Calculated properties

With vdW-DF2, we obtain for monoclinic Sr2PtI (space group P21/m, #11) an electronic density of states near the Fermi level (within about 0.2 eV) of 0.398 states/eV per atom.
Calculations on monoclinic Mo2NbPtSe8 (space group P2/m, #10) (at 2 gigapascals) with r2SCAN+rVV10 yield an electronic density of states near the Fermi level (within about 0.4 eV) of 0.572 states/eV per atom.